DFT results

r²SCAN+rVV10 gives Ag replacing Fe (AgFe) (next to 4 B, 8 Co, 1 Fe and 2 Ni) in Fe₃Co₄NiB₄ [Cmm2] (1 in every 9 substituted) an electronic density of states near the Fermi level (within about 0.4 eV) of 0.575 states/eV per atom, a spin polarization ratio near the Fermi energy of -56.24 %, a total magnetization of the cell of 35.5 Bohr magnetons and a largest local magnetic moment (spin contribution) of 2.655 Bohr magnetons. HSE06 predicts that Ba₂Pt₃PdZn₄ [P4̄m2] has an electronic density of states near the Fermi level (within about 0.4 eV) of 0.268 states/eV per atom. LDA predicts that ScPdNi₄ [F4̄3m] has an electronic density of states near the Fermi level (within about 0.4 eV) of 1.309 states/eV per atom. r2SCAN gives Ta replacing Ti (Ta_{Ti}) (site 3 of 3) in Ti₃VAl₂C₂ [P3̄m1] (x_Ta = 5.56%) an electronic density of states near the Fermi level (within about 0.4 eV) of 0.426 states/eV per atom. r2SCAN gives a neutral missing Yb atom (VYb) (12-fold site) in YbSi₃ [I4/mmm] (supercell size: 64 atoms) (remark: doubtful) an electronic density of states near the Fermi level (within about 0.4 eV) of 0.881 states/eV per atom. r2SCAN predicts that In replacing Cd (InCd) in Yb₂CdS₄ [I4₁/amd] (1 in every 4 substituted) has an electronic density of states near the Fermi level (within about 0.4 eV) of 3.159 states/eV per atom. LDA gives Co₄AlSi₃Ge₄ [I4̄2m] an electronic density of states near the Fermi level (within about 0.4 eV) of 0.547 states/eV per atom. r2SCAN gives a neutral missing Ni atom (VNi) (next to 8 Al, 2 Ni and 2 Pt) in TiPtNi₃Al₅ [P1] (supercell size: 30 atoms) an electronic density of states near the Fermi level (within about 0.4 eV) of 0.457 states/eV per atom. SOGGA11 predicts that Te substituting for Sb in Ca2Au2PSb [P3m1] (1 in 9) (remark: doubtful) has an electronic density of states near the Fermi level (within about 0.4 eV) of 0.268 states/eV per atom. N12 predicts that a neutral In vacancy in Pd8In2Bi [P4/mmm] (33-atom cell) has an electronic density of states near the Fermi level (within about 0.4 eV) of 0.654 states/eV per atom. MGGAC predicts that a neutral Hf-on-Nb antisite (HfNb) in HfTa₄Nb₂C₇ [P1̄] (supercell size: 28 atoms) has an electronic density of states near the Fermi level (within about 0.4 eV) of 0.271 states/eV per atom. MS0 gives Mg₄Pt₃ [R3̄m] an electronic density of states near the Fermi level (within about 0.4 eV) of 0.318 states/eV per atom.